{"formula": "intermetallic LuRh2Ni", "sg": "P4/mmm", "xc": "PET-OMat-S (machine-learned potential)", "formation energy [eV per atom]": -0.50}
{"formula": "potassium zirconium chloride KZrCl3", "sg": "P6_3/mmc", "xc": "DFT (r2SCAN)", "formation energy [eV per atom]": -1.88}
{"formula": "CrVZrN3", "sg": "P3m1", "xc": "SevenNet-0 (machine-learned potential)", "formation energy [eV per atom]": -1.03}
{"formula": "CuAgPS4", "sg": "I-4", "xc": "DFT (PBEsol)", "formation energy [eV per atom]": -0.21}
{"formula": "CrB3", "sg": "R-3m", "xc": "DFT-LDA", "remark": "doubtful: it includes the strain energy of another functional's geometry", "formation energy [eV per atom]": -0.34}
{"formula": "TiTaPt2AlCu3", "sg": "Pmm2", "xc": "MACE-MPA-0 (machine-learned potential)", "formation energy [eV per atom]": -0.37}
{"formula": "Sn2Pb2STe3", "sg": "Pmmm", "xc": "DFT (r2SCAN)", "formation energy [eV per atom]": -0.37}
{"formula": "intermetallic Zr4Cd", "sg": "C2/m", "xc": "DFT (PBEsol)", "formation energy [eV per atom]": -0.04}
{"formula": "Pb5Ge3O8", "sg": "I4mm", "xc": "TM", "remark": "doubtful: it includes the strain energy of another functional's geometry", "formation energy [eV per atom]": -1.17}
{"formula": "Sn2Hg2TeSSe2", "sg": "Cm", "xc": "r²SCAN-L", "remark": "doubtful: it includes the strain energy of another functional's geometry", "formation energy [eV per atom]": -0.18}
{"formula": "Ag2BaSiSe2Te2", "sg": "Fmm2", "xc": "hybrid DFT (HSE06)", "formation energy [eV per atom]": -0.79}
{"formula": "chromium zirconium sulfide Cr2ZrS4", "sg": "C2/m", "case": "ferromagnetic configuration", "xc": "vdW-DF2", "remark": "doubtful: it includes the strain energy of another functional's geometry", "formation energy [eV per atom]": -1.08}
{"formula": "Ba3GeO5", "sg": "P-43m", "xc": "DFT (PBEsol)", "formation energy [eV per atom]": -2.56}
{"formula": "Al3In4N2As5", "sg": "R3m", "xc": "DFT (PBEsol)", "formation energy [eV per atom]": -0.12}
{"formula": "VN2S6", "sg": "R3", "xc": "r²SCAN+D3(BJ)", "formation energy [eV per atom]": 0.06}
{"formula": "HfSn2Se5S", "sg": "Cm", "xc": "r²SCAN+D3(BJ)", "formation energy [eV per atom]": -0.82}
{"formula": "InAl2GaAs2Bi2", "sg": "Cm", "xc": "DFT (PBEsol)", "formation energy [eV per atom]": -0.07}
{"formula": "platinum vanadium molybdenum telluride PtVMoTe6", "sg": "Cm", "xc": "MS2", "remark": "doubtful: it includes the strain energy of another functional's geometry", "formation energy [eV per atom]": -0.36}
{"formula": "strontium palladium boride SrPd3B", "sg": "Imma", "xc": "vdW-DF2", "formation energy [eV per atom]": -0.57}
{"formula": "intermetallic AuCo2Sn2", "sg": "Pmma", "xc": "TM", "remark": "doubtful: it includes the strain energy of another functional's geometry", "formation energy [eV per atom]": -0.16}
{"formula": "SnSi3C2Ge2", "sg": "Cm", "xc": "PET-OMat-S (machine-learned potential)", "formation energy [eV per atom]": 0.32}
{"formula": "LuAl2GaN4", "sg": "Cmmm", "xc": "SevenNet-l3i5 (machine-learned potential)", "formation energy [eV per atom]": -0.97}
{"formula": "L12 AgCu3", "xc": "DFT (r2SCAN)", "formation energy [eV per atom]": 0.10}
{"formula": "cesium lithium iron chloride Cs2LiFeCl6", "sg": "Fm-3m", "xc": "DFT (PBEsol)", "remark": "not the ground state", "formation energy [eV per atom]": -1.53}
{"formula": "intermetallic Pd6NiAl", "sg": "P4/mmm", "xc": "DFT (r2SCAN)", "formation energy [eV per atom]": -0.28}
{"formula": "intermetallic Ta4VMo", "sg": "Amm2", "xc": "MACE-MPA-0 (machine-learned potential)", "formation energy [eV per atom]": -0.06}
{"formula": "samarium nickel boride SmNi3B2", "sg": "P6/mmm", "xc": "MACE-MPA-0 (machine-learned potential)", "remark": "doubtful: it relaxed to a cell whose proportions differ from the given one's by over 8%", "formation energy [eV per atom]": -0.42}
{"formula": "hafnium zirconium tin sulfide HfZrSnS6", "sg": "R-3", "xc": "SOGGA11", "remark": "doubtful: it includes the strain energy of another functional's geometry", "formation energy [eV per atom]": -1.15}
{"formula": "intermetallic In2CoSn", "sg": "F-43m", "xc": "BEEF-vdW", "formation energy [eV per atom]": 0.47}
{"formula": "In4HgSb4S", "sg": "R3m", "xc": "DFT (PBEsol)", "formation energy [eV per atom]": -0.09}
{"formula": "PtCu6Al7", "sg": "P2/m", "xc": "DFT (PBEsol)", "formation energy [eV per atom]": -0.30}
{"formula": "intermetallic MgHf2Pt4Zn", "sg": "R-3m", "xc": "DFT (r2SCAN)", "formation energy [eV per atom]": -0.99}